Simulation summary

cyclo-C(CHCH3)CHCHCHCH adsorbed on Ir(211)
functional: r2SCAN+rVV10//rev-vdW-DF2
remark: the same calculation in rev-vdW-DF2 missed its lab check on binding energies
free energy of adsorption with harmonic vibrational contributions at 200 °C and 10 Pa: -3.04 eV
free energy of adsorption with harmonic vibrational contributions at 300 °C and 10 Pa: -2.73 eV
free energy of adsorption with harmonic vibrational contributions at 400 °C and 10 Pa: -2.42 eV